Task: estimate the r2SCAN+rVV10 result for Sr-doped polar orthorhombic HfO₂ (Pca2₁) with Sr on 3.12% of cation sites and charge-compensating vacancies on 1.56% of O sites (clamped to the polar phase's (001) plane at -1% biaxial strain, in its own lowest orientation, one quasi-random Hf31SrO63 cell).
Answer: crystal volume per cation-sublattice site 32.90 Å3 and average biaxial film stress σ_f (compressive negative) -4.8 GPa